formula; symmetry; case; functional; remark; result
tetragonal GdSn3; P4/mmm, tetragonal; uniaxial strain ε = -0.5% along [110]; HSE06; -; computed band gap Eg 0.00 eV
hexagonal Pt6HfGe4; P-6m2, hexagonal; -; r²SCAN; -; mean atomic volume 16.4 A^3/atom
tetragonal CaFe2C2; I4/mmm, tetragonal; at 2 GPa; r²SCAN; -; density of states within about 0.2 eV of the Fermi energy 0.508 states/eV per atom
orthorhombic CdBe4S2Se3; Imm2, orthorhombic; -; r²SCAN; doubtful; harmonic mean of the directional hole effective masses 0.575 m₀
monoclinic Cd6S2Se3Te; Pm, monoclinic; uniaxial strain ε = +0.8% along [001]; r²SCAN; -; "longest Te bond length in the first coordination shell 2.810 angstrom; avg. transverse strain εT -0.245 %"
cubic LuF3; Pm-3m, cubic; -; PBEsol; -; mean atomic volume 19.4 A^3/atom
triclinic ZnCdMnNbO6; P1, triclinic; ferromagnetic (100) sheets with alternating magnetization; PBEsol; -; total magnetic moment per atom 0.00 μB per atom
tetragonal NpGa3; P4/mmm, tetragonal; uniaxial strain ε = +0.75% along [110]; HSEsol; not the ground state; total magnetic moment per atom 0.00 μB per atom
monoclinic Ag2InGaSeTe3; Cm, monoclinic; Cm-type order, 50% pairs of dissimilar atoms; r²SCAN; -; energy relative to the P1 ordering with 67% unlike pairs 29.41 meV atom⁻¹
monoclinic Cs3NaO8; C2/m, monoclinic; -; HSE06; -; density of states within about 0.4 eV of the Fermi energy 0.652 states/eV per atom
tetragonal SnPb2Si13; P-42m, tetragonal; +2.4% (001) biaxial strain; M06-SX; -; computed band gap Eg 0.30 eV
hexagonal TiZnAl; P6_3/mmc, hexagonal; uniaxial strain ε = +1% along [1-100]; LDA; -; "strain energy per atom 0.869 meV atom⁻¹; uniaxial stress σ (positive in tension) 2.057 GPa"
Si3GeSn2; P3m1; -; MACE-MPA-0 (machine-learned potential); -; bulk modulus B 62 GPa
beta-Zn2V2O7; -; -; GLLB-SC; -; harmonic mean of the directional hole effective masses 2.273 m₀
orthorhombic RuCoCu2Al2; Fmm2, orthorhombic; -; PBEsol; -; total magnetic moment per atom 0.25 μB per atom
tetragonal Sr2NiPt3Si4; P-4m2, tetragonal; -; PBEsol; without LO-TO splitting; ω_max(Γ) 337 cm-1